Compound, Symmetry, Case, Functional, Remark, Highest phonon wavenumber at q = 0 (without LO–TO splitting) [1/cm], experiment
ordered Sr0.5Ca0.5HfO3, "P4/mmm, tetragonal", -, DFT-PBE, without LO-TO splitting, 798, -
ScBi2FeO6, "R3, rhombohedral", -, SevenNet-l3i5 (machine-learned potential), without LO-TO splitting, 613, -
Zr2WAlN4, "Cm, monoclinic", -, PET-OMAD-S (machine-learned potential), without LO-TO splitting, 664, -
ordered Ge0.375Si0.625, "Amm2, orthorhombic", +1% biaxial strain in the (100) plane, Tersoff (force field), without LO-TO splitting, 501, -
AlBiO3, R-3, "+2.4% biaxial strain in the (0001) plane, other dimensions held", r2SCAN+D4, without LO-TO splitting, 716, -
ordered Hf0.5Zr0.5O2, "Pc, monoclinic", +1% biaxial strain in the (010) plane, DFT-r2SCAN, without LO-TO splitting, 757, -
ordered TaMoGe1.5Si2.5, "Amm2, orthorhombic", -, MACE-MPA-0 (machine-learned potential), without LO-TO splitting, 350, -
NaSr2SiI, "P4mm, tetragonal", +1% uniaxial strain along [001], DFT-r2SCAN, without LO-TO splitting, 264, -
Th5Sb3, "P63/mcm, hexagonal", -, SevenNet-l3i5 (machine-learned potential), without LO-TO splitting, 138, -
Bi5PSe3Te3, "P3m1, trigonal", -, GFN1-xTB (tight binding), without LO-TO splitting, 294, -
Cd2AsBr, P3m1, -0.5% biaxial strain in the (0001) plane, MACE-MPA-0+D3(BJ) (machine-learned potential), without LO-TO splitting, 217, -
MnCd, "Pm-3m, cubic", -, MACE-MPA-0 (machine-learned potential), not the ground state; without LO-TO splitting, 171, -
InSbTe2, "I4/mcm, tetragonal", -, PET-MAD-S 1.6 (machine-learned potential), without LO-TO splitting, 157, -
LaNi2Ge2, "I4/mmm, tetragonal", "+1% uniaxial strain along [001], other dimensions held", DFT-PBEsol, without LO-TO splitting, 241, -
SrMg, "Pm-3m, cubic", on the lattice of SrCd, DFT-PBEsol, without LO-TO splitting, 199, -
tetragonal lead titanium oxide, "P4mm, tetragonal", on the lattice of BaTiO3, DFT-PBE, without LO-TO splitting, 672, "unstrained PbTiO3 (tetragonal, P4mm): highest zone-centre phonon 794 cm⁻¹ (single crystal, A1(LO3) mode, Raman)"
B1 lead monoselenide, -, -, rev-vdW-DF2, without LO-TO splitting, 48, "zone-centre TO phonon 44 cm⁻¹ (NaCl type, 77 K)"
ordered In0.5Al0.5N, "P3m1, trigonal", -, DFT-PBEsol, without LO-TO splitting, 707, -
Ga3PAs2, "Imm2, orthorhombic", on the lattice of Ga3PSb2, SevenNet-l3i5 (machine-learned potential), without LO-TO splitting, 273, -
ordered Hf0.25Ti0.25Zr0.5O2, "I-42m, tetragonal", +1.5% biaxial strain in the (001) plane, DFT-r2SCAN, without LO-TO splitting, 731, -
FeBN2, "P-6m2, hexagonal", -, rVV10, without LO-TO splitting, 1123, -
δ-ZrH2, Fm-3m, -, DFT (LDA), without LO-TO splitting, 1258, -
TiTaRu2, "P2/m, monoclinic", -, PET-OMat-S (machine-learned potential), without LO-TO splitting, 262, -
CuAlCr4S8, "F-43m, cubic", -0.75% biaxial strain in the (001) plane, CHGNet 0.3.0 (machine-learned potential), without LO-TO splitting, 325, -
InBSb2, "Pmma, orthorhombic", -, DFT (LDA), without LO-TO splitting, 694, -
Ga2AlAs3, P3m1, -, GFN1-xTB (tight binding), without LO-TO splitting, 328, -
TiCoPt3Si10, "R3m, rhombohedral", -, PET-OMat-S (machine-learned potential), without LO-TO splitting, 383, -
α-caesium lead iodide, "Pm-3m, cubic", at 2 GPa, DFT-PBEsol, without LO-TO splitting, 113, -
ordered ZnCl1.5Br0.5, "P3m1, trigonal", -, DFT (LDA), without LO-TO splitting, 288, -
Ag2Se (disilver selenide), "I4/mmm, tetragonal", -1% biaxial strain in the (001) plane, PET-OMat-S (machine-learned potential), without LO-TO splitting, 67, -
C3Si, "P-4m2, tetragonal", "+2% biaxial strain in the (001) plane, other dimensions held", RPBE, without LO-TO splitting, 994, -
SrCoPO2, "P4/mmm, tetragonal", -, PET-OMat-S (machine-learned potential), without LO-TO splitting, 402, -